First-principles data

crystal, method, remark, valence band maximum relative to the vacuum level [eV], conduction band minimum relative to the vacuum level [eV]
"fluorinated α-Al2O3(0001), with 15.3 bridging F per nm²", HSE06//r2SCAN+rVV10, "a thin slab's edges, which may be those of its other face", -10.19, -1.50